bulk cubic (Fm-3m) ZrO2 was studied in LDA on r2SCAN+rVV10 geometries (remark: not checked against measurements), where its energy difference E − Em (m: bulk monoclinic P21/c phase) equals 94.9 meV per cation.